FeMoPSb (space group Pm, #6) was studied in vdW-DF-C09, where its net spin moment equals 0.2 Bohr magnetons per atom.
Within PBE, Co20Al3C6 (space group Fm-3m, #225) is found to have a net spin moment of 0.5 Bohr magnetons per atom.
Mn2PCl (space group P3m1, #156) was studied in PBE (remark: not the ground state), where its net spin moment equals 1.5 Bohr magnetons per atom.
Within r2SCAN, Ba2Cr2MnO8 (space group C2/m, #12) is found to have a net spin moment of 0.5 Bohr magnetons per atom.
Within r2SCAN, Mn6PbO8 (space group Fm-3m, #225) is found to have a net spin moment of 1.7 Bohr magnetons per atom.
Within LDA, TiReTe4 (space group P-6m2, #187) is found to have a net spin moment of 0.0 Bohr magnetons per atom.
AlB2-type CrB2 (space group P6/mmm) (at 16 GPa) was studied in RPBE, where its net spin moment equals 0.4 Bohr magnetons per atom.
Fe2PtPd (space group Pmmm, #47) was studied in PBEsol, where its net spin moment equals 1.7 Bohr magnetons per atom.